DFT results

We ran r2SCAN on cubic BiMgNi (space group F-43m, No. 216) (on the lattice of MgNiSb) and found that its N(E) within ~0.2 eV of EF is 0.423 states/eV per atom, its ⟨vF⟩ is 7.702 10⁵ m/s and its largest local magnetic moment (spin contribution) is 0.000 Bohr magnetons.
We ran PBE on trigonal MoNTi (space group P3m1, No. 156) and found that its volume is 12.3 Å^3/atom.
We ran LDA on tetragonal Se2Ti (space group I4_1/amd, No. 141) (remark: doubtful: it includes the strain energy of another functional's geometry) and found that its ΔEf is -0.93 eV atom⁻¹.
When orthorhombic CdHgSeTe (space group Pmm2, No. 25) is calculated with PBEsol, the volume is 31.5 Å^3/atom.
We ran PW91 on TaWMoN3 (space group P3m1) and found that its N(E) within ~0.2 eV of EF is 0.451 states/eV per atom.
We ran SevenNet-l3i5 (machine-learned potential) on cubic Ba2InO6V (space group Fm-3m, No. 225) and found that its lowest optical-branch frequency at the BZ center (negative for an imaginary mode) is 100.4 1/cm.
We ran PBEsol on HSE06 bands + spin-orbit coupling on GaAlP2 (space group P3m1) (remark: doubtful) and found that its basal-plane μp at 300 K is 192.4 cm²/(V s).
When tetragonal Al2As2InSb (space group I-4m2, No. 119) is calculated with PET-OMAD-S+D3(BJ) (machine-learned potential), the G_VRH is 28.78 GPa, the modulus of elasticity (Hill average) is 74.67 GPa, the elastic tensor component C11 is 107.3 GPa, the elastic tensor component C12 is 27.29 GPa, the elastic tensor component C13 is 49.25 GPa and the elastic tensor component C33 is 87.02 GPa.